α-cristobalite SiO2(101) slab terminated by 4.9 single Si–OH groups per nm² of surface, etch step (*O)3Si(NH2) + HCl(g) → (*O)2SiCl(NH2) + *OH (HCl breaking the Si-O back bond), periodic slab with a lateral area of 1.63 nm² by HSE06-D3(BJ)//r2SCAN+rVV10 with a CCSD(T) cluster correction (remark: r2SCAN+rVV10 missed its lab check on barriers; a higher saddle may lie on the way; a proton is already shared or passed in the adsorbed state) => activation barrier (from the adsorbed state) 1.93 eV, overall barrier (largest rise from any state to a later one) 1.93 eV
Si(100)-(2×1), with one OH and one H on each dimer, and every OH on the same side of the row, reaction O-H* + Ti(NMe2)4 → O-Ti(NMe2)3* + HNMe2 (first ligand exchange), 1.18 nm² cell by HSE06-D3(BJ)//r2SCAN+rVV10 with a ωB97M-V cluster correction (remark: r2SCAN+rVV10 missed its lab check on barriers) => activation barrier (from the adsorbed state) 0.02 eV, transition-state energy (relative to the separated reactants) -0.93 eV, reverse barrier (from the adsorbed products) 1.20 eV, overall barrier (largest rise from any state to a later one, desorption included) 0.55 eV
Ru(0001) with 4.0 F/nm² on the terrace, etch step *RuO2 + *F → RuO2F(g) (the Ru is an adatom, and takes F from the terrace), lateral cell area of 1.01 nm² by RPBE//r2SCAN+rVV10 (remark: not checked against measurements; a lower path may exist; a structure isn't fully relaxed; the products lie above the transition state; the saddle covers only part of the step) => activation barrier 0.42 eV
β-Si3N4(10-10) with 4.5 × 10¹⁴ NH2/cm² and 4.5 × 10¹⁴ NH/cm², etch step (*N)3Si(OH) + H2O(g) → (*N)2Si(OH)2 + *NH (H2O breaking the Si-N back bond, with a neighbouring group of the surface as the proton's relay), periodic slab with a lateral area of 1.32 nm² by HSE06-D3(BJ)//r2SCAN+rVV10 with a ωB97M-V cluster correction (remark: r2SCAN+rVV10 missed its lab check on barriers) => activation barrier (from the adsorbed state) 2.97 eV, transition-state energy (relative to the separated reactants) 2.38 eV, reverse barrier 2.55 eV
otherwise clean Si0.5Ge0.5(001)-2×1, strained to the lattice of Si (−2.0%), reaction SbH* → Sb* + H* (decomposition of an adsorbed fragment; the group's H moves to a surface Ge atom that is bonded to its site) bridging neighbouring atoms of two dimers in one row (Si and Si), 2.36 nm² cell by r2SCAN+rVV10 (remark: this method missed its lab check on barriers; one random arrangement of the alloy; the reference surface relaxed to a lower form) => activation barrier 0.60 eV, reverse barrier 0.73 eV
H-terminated Ge(001)-(2×1) except at the reaction site, reaction Ga(C2H5)2* → GaH(C2H5)* + C2H4(g) (β-hydride elimination; the group's β H atom goes to the Ga atom that bore the alkyl) at the two atoms of one dimer (Ge-Ga(C2H5)2 and Ge-H), 2.56 nm² slab cell by ωB97M-V//r2SCAN+rVV10 with a CCSD(T) cluster correction (remark: not checked against measurements) => activation barrier 1.53 eV, reverse barrier (from the adsorbed products) 0.65 eV, overall barrier (largest rise from any state to a later one, desorption included) 1.53 eV
hydrogen-terminated GaN(000-1) surface, reaction B(C2H5)3(g) + H* → B(C2H5)2* + C2H6(g) (exchange with a surface group; the molecule's C atom bonds to the surface group's H atom, and the rest of the molecule stays on the surface) at a surface N atom, 0.75 ML H coverage, 1.05 nm² surface cell by ωB97M-V//r2SCAN+rVV10 (remark: not checked against measurements) => activation barrier (from the adsorbed state) 2.35 eV, transition-state energy (relative to the separated reactants) 1.63 eV, reverse barrier (from the adsorbed products) 3.04 eV, overall barrier (largest rise from any state to a later one, desorption included) 2.35 eV
hydroxylated (-111) surface of monoclinic HfO2, bearing 2.3 terminal and 2.3 bridging OH groups per square nanometre, reaction O-H* + O-Zr(OH)3* → (O)2Zr(OH)2* + H2O (condensation; following O-H* + ZrCl4 → O-ZrCl3* + HCl and then O-ZrCl3* + H2O → O-ZrCl2(OH)* + HCl and then O-ZrCl2(OH)* + H2O → O-ZrCl(OH)2* + HCl and then O-ZrCl(OH)2* + H2O → O-Zr(OH)3* + HCl; the grafted Zr is bonded to two O and one OH of the surface), 1.31 nm² slab cell by rev-vdW-DF2//r2SCAN+rVV10 (remark: not checked against measurements) => activation barrier 0.86 eV, reverse barrier (from the adsorbed products) 0.08 eV, overall barrier (largest rise from any state to a later one, desorption included) 1.93 eV